Computed values

* Cs2Au5In8 in P-3m1: r2SCAN density 8.05 g/cm³, energy above competing phases 45 meV/atom, cohesive energy 2.80 eV/atom, states at Fermi level 0.30 per eV per atom